Compound	Symmetry	System	Theory	Remark	Result
ZnCdS2	P-4m2	-	MACE-MPA-0 (machine-learned potential)	-	alloy formation enthalpy from the F-43m parent compounds CdS and ZnS 16.83 meV per atom
monoclinic Mg4Ca2AsN3	Cm	neutral calcium self-interstitial (Ca_i), 50-atom cell	optB88-vdW	-	calculated max. energy gap near EF 0.469 eV; calculated highest occupied to lowest unoccupied eigenvalue gap 0.469 eV
orthorhombic LaSeBr (010)	Pnma	4.5 Å film	GGA-PBE	-	electron affinity 3.35 eV
trigonal Zn3MgS3Te	P3m1	tellurium-site antimony (Sb_Te), 1 in 4	DFT-LDA	doubtful: the moment doesn't fit the electron count, so bands are partly filled on this k-mesh	net spin magnetic moment per cell 0.546 μB; maximum atom-resolved spin moment 0.212 μB